GGA-PBEsol gives Ru3Nb2Sc (space group P4/mmm) a bulk modulus of 214 GPa. GGA-PBEsol predicts that silicon dioxide (SiO2) (space group I41/amd) has a bulk modulus of 237 GPa. In the lab, SiO2 (amorphous, fused quartz) shows a bulk modulus of 36.4 GPa (ultrasonic). GW (G₀W₀@r²SCAN) predicts that Al2BP2As (space group P3m1) (-1.5% equibiaxial strain in (10-10)) has a theoretical band gap of 1.80 eV. LDA gives CoBi (space group P63/mmc) (on the lattice of CoSb) a magnetic moment of 0.00 μB/atom.